First-principles data

r²SCAN predicts that CuCdAlTe3 (space group #8) has a calculated widest gap near the Fermi level of 0.952 eV and a calculated gap between filled and empty levels of 0.952 eV.

r²SCAN+SOC predicts that P substituting for Si in HfSiC2 (space group P-4m2) (1 in 8) (remark: doubtful: it includes the strain energy of another functional's geometry) has a substitution energy of 1.25 eV.

r²SCAN gives a GdOCl(100) slab (space group #129) (slab thickness = 7.8 Å) an ionization potential of 6.15 eV.

r²SCAN+SOC gives a neutral vacancy on the Te sublattice (VTe) in Ba4BiTeO (space group #63) (calculated in a cell of 28 atoms) a density of states within about 0.4 eV of the Fermi level of 0.696 states/eV per atom.

PBEsol predicts that a neutral vacancy on the Ru sublattice (VRu) (site 1 of 3) in Ru3IrCu2Al6 (space group #99) (48-site supercell, all Δμ = 0 relative to the elemental phases) has a formation energy of 1.40 eV.

HSE06 gives ScHf4Rh5 (space group #123) (remark: doubtful: it includes the strain energy of another functional's geometry) a formation energy of -1.04 eV/atom.

HSEsol+SOC predicts that Sb12P2Se14Te7 (space group #146) (two widely spaced dopants) (remark: doubtful: it includes the strain energy of another functional's geometry) has an interaction energy of the pair (negative for attraction) of 0.089 eV.

mTASK gives a Rb-on-Ba substitution (RbBa) in Ba2LaTaO6 (space group #12) (x_Rb = 25%) a calculated widest gap near the Fermi level of 4.490 eV and a calculated gap between filled and empty levels of 0.630 eV.

r²SCAN+SOC gives a Ge-on-S substitution (GeS) (site 4 of 6) in NbS3-I (space group #2) (1/24 substitution) (remark: doubtful: it includes the strain energy of another functional's geometry) a substitution energy of 2.59 eV.

r²SCAN+SOC predicts that a Ta-on-Ti substitution (TaTi) (6-fold site) in epsilon-TiO (1/18 substitution) has a density of states within about 0.4 eV of the Fermi level of 0.356 states/eV per atom.

r²SCAN+SOC predicts that a Br-on-Cl substitution (BrCl) in a sheet of CdClI (1/12 substitution) (remark: doubtful: it includes the strain energy of another functional's geometry) has a substitution energy of 0.29 eV.

PBEsol predicts that Cu2SiTe3 (space group #43) has a lowest optical phonon at the zone centre (negative if imaginary) of 34.99 cm⁻¹.

PBEsol+DMFT predicts that a V2Ni3(100) slab (space group #63) (slab thickness = 6.3 Å) has a largest lasting moment of a d shell in the paramagnet of 1.005 μB, a largest instantaneous moment of a d shell of 2.141 μB and a mass enhancement of the quasiparticles of 1.960.

HSE06 gives a neutral Sc-on-Ga antisite defect (ScGa) in Sc3Co2Ga (space group #123) (calculated in a cell of 24 atoms) (remark: doubtful) a net spin moment of the cell of 5.355 μB.

DD-PBE0 predicts that Ge substituting for Sn in chalcopyrite CdSnP2 (space group I-42d) (1 in 10) has a calculated widest gap near the Fermi level of 0.999 eV and a calculated gap between filled and empty levels of 0.999 eV. In the lab, undoped CdSnP2 (I-42d) shows a band gap of 1.2 eV.

MS0 predicts that BaPtAuBiSb (space group #11) has a density of states within about 0.4 eV of the Fermi level of 0.336 states/eV per atom.